First-principles data

[GGA-PBEsol] Sn_Al at the Σ5 (310)[001] STGB of CsCl-type RhAl, one solute atom per 0.84 nm² (remark: not checked against measurements): ΔE_seg for the lowest-energy segregation site, bulk RhAl substitutional reference (negative = attractive) = -1.49 eV